Simulation summary

1. orthorhombic Sc₃BO₆ (Cmc2₁, orthorhombic): DFT (r2SCAN) electronic contribution to the dielectric constant from r2SCAN 4.26
2. cubic Ti₂TcCo (Fm-3m, cubic): r²SCAN+DMFT at 600 K with a fixed double counting relative change in resistivity for a tenfold reduction in the assumed scattering rate 87 %
3. trigonal CdZn₄Te₅ (P3m1, trigonal): derived from AMSET without the carriers' screening of phonons (r²SCAN's bands fitted to HSE06's, with spin-orbit coupling), and from the phonons' Boltzmann equation (r²SCAN) n-type zT_max at 600 K with κ_lat extrapolated from 300 K 0.077
4. cubic NbV₂O₇ (Pa-3, cubic): DFT (r2SCAN) hyperbolic window width ΔE 0.00 eV, C*_ab 13, CIE L* 36, redness (a*) -2, CIE b* -13, minimum ħω_p over polarizations 1.77 eV
5. trigonal MgNi₂F₆ (P-31m, trigonal): r²SCAN+U compression modulus 109 GPa
6. orthorhombic Li₂GeTe₃ (Cmc2₁, orthorhombic), gap: own, wavelength: 589, thickness: 500: r²SCAN with independent particles and HSEsol's gap, where absorption reaches 1 per μm (remark: by direct transitions alone, 0.53 eV above the indirect gap) photon energy at which the absorption coefficient reaches 1 μm⁻¹ 1.98 eV
7. tetragonal HfPt₈(211) (I4/mmm, tetragonal): r²SCAN+rVV10 surface energy σ 2.54 J/m2
8. Mg2HgTe3 (Cc), wavelength: 355, thickness: 2000, diameter: 80, bias: 5, gap: HSE06, bands: semilocal, electron mobility: 380: HSE06, with r²SCAN's spin-orbit correction (remark: with an input set by hand) computed energy gap of the photodiode's absorbing layer 1.78 eV
9. hexagonal Y₃RuAl₃Si₂(21-30) (P-62m, hexagonal): DFT (r2SCAN) surface energy σ 1.50 J/m2
10. orthorhombic CaV₄O₆(130) (Cmcm, orthorhombic): DFT (r2SCAN) vacuum work function 2.28 eV
11. Zr4C3N (R-3m), (01-18) surface: DFT (r2SCAN) vacuum work function 3.27 eV
12. monoclinic Ga₂Sb₂C₄N₂H₁₆S₇ (C2/c, monoclinic): a fit to the RPA's screening (on r²SCAN's bands) screening parameter μ 1.21 Å⁻¹